First-principles data

Task: estimate the HSE06+SOC result for electrons in Ba2AlTe4 [P21/m].
Answer: thermopower S with 1e+18 carriers/cm³ at 900 K 1 uV/K, thermopower S with 1e+19 carriers/cm³ at 900 K 1 uV/K, thermopower S with 1e+20 carriers/cm³ at 900 K 1 uV/K and thermopower S with 1e+21 carriers/cm³ at 900 K 6 uV/K

Measurements on Y2S3 (P21/m) find a refractive index of 2.61 (at 589 nm).
Q: What does r²SCAN give for orthorhombic Y2S3 (yttrium sulfide) [Pnma]?
A: The electronic dielectric constant is 7.17, the ε_ionic is 10.0, the refractive index (RI) is 2.68, the Δn is 0.087, the sub-gap reflectivity R is 0.208 and the high-frequency polarizability α∞ is 17.4 Å³ per formula unit.